First-principles data

DFT (r2SCAN) run on a-InGaZnO4 (cooling rate 270 K/ps), Zn atom (bonded to 3 O; to 4 O without the defect; 2.38 Å from the defect) at an O vacancy holding two H (charge +2; as one H on metal and a hydroxyl; the missing O was bonded to 1 In, 1 Ga and 2 Zn; nearest metals Ga at 1.8 Å, In at 2.1 Å, Zn at 2.4 Å, Zn at 2.5 Å and In at 3.5 Å) (remark: not checked against measurements; a learned potential made the glass; without the cell's charged background, about 0.2 eV higher per unit of positive charge; with the core hole its sign may differ) finished: Zn 1s binding energy shift without final-state effects, relative to the Zn average in the defect-free film = 0.65 eV, change in the atom's initial-state Zn 1s binding energy on introducing the defect = 0.61 eV